DFT-PBEsol predicts that W2CoAl5 [P4/mmm] (+1% uniaxial strain along [100]) has a density of states N(E) averaged over approximately EF ± 0.2 eV of 0.432 states/eV per atom, a spin polarization ratio near the Fermi energy of -54.27 %, a highest spin moment of any atom of 1.260 μ_B, a strain energy of 0.642 meV/atom and a tension-positive uniaxial stress of 1.456 GPa. vdW-DF2 gives KVSe2 [R3m] a density of states N(E) averaged over approximately EF ± 0.2 eV of 1.049 states/eV per atom, an average band velocity magnitude at EF of 0.938 10⁵ m/s, a spin polarization ratio near the Fermi energy of 100 % and a highest spin moment of any atom of 2.159 μ_B. PW91+SOC predicts that Ga3SbBi2 [P3m1] (remark: doubtful) has a density of states N(E) averaged over approximately EF ± 0.2 eV of 0.083 states/eV per atom. RPBE predicts that Co2CS [Pmn21] (on the lattice of Co2CSe) has a density of states N(E) averaged over approximately EF ± 0.2 eV of 0.797 states/eV per atom.